Q: What does r²SCAN+rVV10//rev-vdW-DF2 give for the reaction Ir(chd)* + O* → Ir(cyclo[CH2CHCHCHCHCH])* + OH* on Ir(100) (chd: 1,3-cyclohexadiene) (remark: the same calculation in rev-vdW-DF2 missed its lab check)?
A: The E<sub>act</sub> vs. separately adsorbed reactants is 0.90 eV.

Q: What does rev-vdW-DF2 give for the surface reaction CHC(O)CHCO* + O* ⟶ CC(O)CHCO* + OH* on the Rh(100) slab (remark: this method missed its lab check)?
A: The E<sub>act</sub> vs. separately adsorbed reactants is 0.97 eV.